r2SCAN run on Ir5Si4(100) (space group #10) finished: work function = 4.99 eV
HSE06+D3 run on Ba2CuScO3Te (space group P4/nmm) finished: formation energy = -2.61 eV per atom
r2SCAN run on Ca5MgHfO8 (space group Immm), (110) surface finished: surface energy = 0.79 J/m²
r2SCAN run on FeRu2Bi (space group #225) finished: net magnetic moment = 1.20 μB per atom
r2SCAN run on BaHf12C3N12 (space group #12) finished: formation energy = -1.69 eV per atom
HSE06, as a correction to r2SCAN+rVV10 run on AgIn2SbTe2(001) (space group #119) finished: ionisation energy by HSE06 = 5.04 eV, electron affinity by HSE06 at the most stable face = 4.41 eV
r2SCAN run on BiZn2Ta3O12 (space group P-421m) finished: shear modulus = 81 GPa, Young's modulus = 212 GPa
r2SCAN run on Ba3FeW2O12 (space group #15) finished: largest atomic moment = 1.28 μB, magnetisation = 0.00 T, lead of parallel spins over the best other order = -2 meV per magnetic atom
r2SCAN run on RhAuSn4 (space group #123) finished: formation energy = -0.23 eV per atom
r2SCAN+rVV10 run on RbTcO4(001) (space group #60) finished: surface energy = 0.23 J/m²
r2SCAN run on La6Ti5TcSb5AsO36 (space group #5) finished: volume = 13.5 Å³ per atom
r2SCAN run on Zn3Ti2GeN6 (space group #8) finished: formation energy = -0.78 eV per atom
r2SCAN run on Rb4Ir4Pt4Ge3SiAs4 (space group #99) finished: density = 8.71 g/cm³
HSE06 run on In3Mo2S7 (space group #174) finished: calculated least direct gap = 1.92 eV, calculated band gap with spin-orbit coupling = 1.46 eV
r2SCAN run on TiMo2Au(102) (space group #131) finished: surface energy = 2.33 J/m²
r2SCAN+rVV10 run on Cu3ZnTi24Se48I(001) (space group #6) finished: surface energy = 0.10 J/m²